Calculated properties

* LaP7 [P21/c], start: r²SCAN: G0W0 from r2SCAN least direct gap by G0W0 from r2SCAN 1.56 eV, excess of the least direct gap over the band gap by G0W0 from r2SCAN 0.12 eV
* Si2ON2 [Cmc21], start: r²SCAN: G0W0 from r2SCAN least direct gap by G0W0 from r2SCAN 7.71 eV, excess of the least direct gap over the band gap by G0W0 from r2SCAN 0.00 eV